[DFT (r2SCAN)] (010)-oriented TaW surface (Cmme, #67), 4.6 Å film: mean distance to the nearest neighbour = 2.661 Å, distance between the film's outermost nuclei = 2.304 Å, shortest distance between two atoms = 2.571 Å
[DFT-PBEsol] Cd5S4Se (Imm2), (100) surface, 8.3 Å film: mean distance to the nearest neighbour = 2.486 Å, distance between the film's outermost nuclei = 6.961 Å, shortest distance between two atoms = 2.458 Å
[DFT (LDA)] InGaAlAs3, (11-20)-oriented film, about 8 Å thick (on the ordered crystal's own axes), with Sb for the outermost As: mean distance to the nearest neighbour = 2.463 Å, height between the outermost atoms = 7.560 Å, distance from a replaced site to the nearest atom of the rest of the film = 2.628 Å
[DFT-PBE] (100)-oriented Sc5InN6 surface (C2/m, #12), 14.4 Å film: mean distance to the nearest neighbour = 2.181 Å, distance between the film's outermost nuclei = 12.94 Å, shortest distance between two atoms = 2.119 Å
[DFT (r2SCAN)] (010)-oriented GaAlO3 surface (Cc, #9), 5.6 Å film: mean distance to the nearest neighbour = 1.714 Å, distance between the film's outermost nuclei = 4.236 Å, shortest distance between two atoms = 1.676 Å
[DFT-PBEsol] AuIn, (110)-oriented film, about 8 Å thick, with Cu for the outermost Au: mean distance to the nearest neighbour = 2.825 Å, height between the outermost atoms = 5.167 Å, distance from a replaced site to the nearest atom of the rest of the film = 2.728 Å
[DFT-PBE] hafnium(IV) oxide, (001)-oriented film, about 13 Å thick, with S for the outermost O: mean distance to the nearest neighbour = 2.116 Å, height between the outermost atoms = 13.29 Å, distance from a replaced site to the nearest atom of the rest of the film = 2.415 Å
[DFT (LDA)] (10-10)-oriented rubidium graphite surface (P6/mmm, #191), 8.5 Å film: mean distance to the nearest neighbour = 1.580 Å, distance between the film's outermost nuclei = 9.089 Å, shortest distance between two atoms = 1.414 Å
[DFT-PBE] Zr4CoAu (I422), (100) surface, 13.3 Å film: mean distance to the nearest neighbour = 2.689 Å, distance between the film's outermost nuclei = 11.57 Å, shortest distance between two atoms = 2.544 Å
[DFT-PBEsol] (110)-oriented aluminium antimonide surface, 8.7 Å film: mean distance to the nearest neighbour = 2.651 Å, distance between the film's outermost nuclei = 7.105 Å, shortest distance between two atoms = 2.641 Å
[rev-vdW-DF2] B2CSe (R3m, #160), freestanding sheet, 2 layers: mean distance to the nearest neighbour = 1.745 Å, height between the outermost atoms = 8.752 Å, mean spacing of the layers = 5.932 Å
[DFT (LDA)] (11-20)-oriented ordered Ga0.5Al0.5P surface (P3m1, #156), 9.6 Å film: mean distance to the nearest neighbour = 2.313 Å, distance between the film's outermost nuclei = 8.012 Å, shortest distance between two atoms = 2.271 Å